LuLi2KSb2 [P-3m1] was studied in DFT-LDA (remark: doubtful), where its one-third of the trace of the high-frequency dielectric tensor equals 12.04 and its static refractive index n(0) averaged over directions equals 3.469.